DFT results

Task: estimate the optPBE-vdW result for the (11-20) surface of SrAuAs (space group P-6m2) (6.7 Å film).
Answer: E$_{vac}$ − E$_F$ 4.06 eV